First-principles data

Task: estimate the PBEsol result for Co2Ni3Si10 in R-3m (+1.5% uniaxial strain along [0001]).
Answer: density of states within about 0.4 eV of the Fermi energy 0.192 states/eV per atom, strain energy 2.243 meV per atom and uniaxial tensile stress (negative in compression) 3.769 GPa

Task: estimate the rVV10 result for S1 Se1 Sn2 Te2 in Cm (with the lattice vectors of Mo2SSeTe2).
Answer: density of states within about 0.4 eV of the Fermi energy 0.517 states/eV per atom

Task: estimate the SCAN result for Al5 N7 W2 in P-6m2.
Answer: density of states within about 0.4 eV of the Fermi energy 0.202 states/eV per atom

Task: estimate the LDA result for Nb4SeTe7 in Pm.
Answer: density of states within about 0.4 eV of the Fermi energy 0.552 states/eV per atom

Q: What does PW91 give for As1 Nb1 P1 in Cm (uniaxial [010] strain of -2.25%)?
A: The density of states within about 0.4 eV of the Fermi energy is 0.157 states/eV per atom.

Q: What does GFN1-xTB (tight binding) give for AlB3As4 in Imm2?
A: The density of states within about 0.4 eV of the Fermi energy is 0.154 states/eV per atom.

Q: What does PBE give for Fe3CoPt3Ni5 in Pmm2 (+1% biaxial strain in the (001) plane)?
A: The density of states within about 0.4 eV of the Fermi energy is 0.808 states/eV per atom, the near-EF spin polarization is -53.04 % and the largest local magnetic moment (spin contribution) is 3.047 Bohr magnetons.

Task: estimate the r²SCAN result for SrSiAs in R3.
Answer: density of states within about 0.4 eV of the Fermi energy 0.393 states/eV per atom

Task: estimate the r²SCAN result for Nb3 Se8 Ta1 in P2/m ((100) plane strained biaxially by +0.5%).
Answer: density of states within about 0.4 eV of the Fermi energy 0.614 states/eV per atom, strain energy 0.491 meV per atom and ⟨σ∥⟩ (tension positive) 0.738 GPa

Task: estimate the optB88-vdW result for PtNiGe in Pmn21.
Answer: density of states within about 0.4 eV of the Fermi energy 0.305 states/eV per atom

Task: estimate the LDA result for Mo1 Se4 Ta1 in P-3m1.
Answer: density of states within about 0.4 eV of the Fermi energy 0.358 states/eV per atom

Q: What does PBE give for Mo1 O6 Re1 in Cmmm (with the lattice vectors of WMoO6) (remark: doubtful)?
A: The density of states within about 0.4 eV of the Fermi energy is 0.226 states/eV per atom.